Computed values

ZrTaSi(100) slab in #129, 7.6 Å film by vdW-DF3-opt2 (remark: doubtful: it includes the strain energy of another functional's geometry) -> surface energy 2.66 J m-2